DFT results

compound & space group & system & method & remark & result \\
\hline
Al5CoNi3Ru & Amm2 & - & DFT (PBE) & - & maximum first-shell bond length around nickel 2.974 angstrom \\
Au2La2MgSn & P3m1 & - & DFT (PBE) & - & D(E) averaged from about 0.2 eV below to about 0.2 eV above E_F 0.761 states/eV per atom; polycrystalline shear modulus in the Voigt-Reuss-Hill approximation 15.19 GPa; Young's modulus E in the Hill approximation 41.71 GPa; elastic constant C11 88.67 GPa; elastic constant C12 68.27 GPa; elastic constant C13 40.68 GPa \\
Sb2Se2Te & R-3m & ε_biax = -1% in the (0001) plane & r²SCAN+rVV10 & - & calculated minimum vertical band gap 0.597 eV \\
Ge2HfO5Zn & P3m1 & - & r²SCAN+rVV10 & without LO-TO splitting & maximum zone-center phonon frequency (no LO-TO splitting) 603 cm^-1 \\